| Crystal | Space group | System | Theory | Result |
|---|---|---|---|---|
| LaScInN3 | Imm2 | with the lattice vectors of YScInN3 | DFT-HSE06 | mean NN distance 2.234 Å; mean La-site bond distance (CN = 6) 2.422 Å |
| CaMg | Pm-3m | with the lattice vectors of CaZn | DFT-r2SCAN | mean NN distance 3.163 Å; mean Mg-site bond distance (CN = 8) 3.163 Å |
| zinc blende Si0.5Ge0.5 | F-43m | sheared by +3.6% between the [001] and [110] axes | DFT-r2SCAN | mean NN distance 2.380 Å; shortest Si–neighbor distance in the first coordination shell 2.380 Å; maximum distance from Si to its first-shell neighbors 2.422 Å |
| Zn2AuCu | P4/mmm | on the lattice of Pt2AuCu | DFT-r2SCAN | mean NN distance 2.662 Å; mean Zn-site bond distance (CN = 12) 2.764 Å |
| Ga3PSb2 | P3m1 | +4.5% shear strain between [0001] and [11-20] | DFT-r2SCAN | mean NN distance 2.495 Å; shortest P–neighbor distance in the first coordination shell 2.361 Å; maximum distance from P to its first-shell neighbors 2.530 Å |
| Cs2Ag3H5 | C2/m | with the lattice vectors of Cs2Na3H5 | DFT-r2SCAN | mean NN distance 2.064 Å; avg. 1NN shell distance (Ag site) 2.416 Å |
| Mg2Cd4S3Se3 | Cm | with the lattice vectors of Mg2Pb4S3Se3 | DFT-HSE06 | mean NN distance 2.593 Å; mean Cd-site bond distance (CN = 6) 2.997 Å |
| Ag2HgSiSe4 | I-42m | sheared by +2.25% between the [110] and [001] axes | DFT-r2SCAN | mean NN distance 2.429 Å; shortest Se–neighbor distance in the first coordination shell 2.290 Å; maximum distance from Se to its first-shell neighbors 2.723 Å |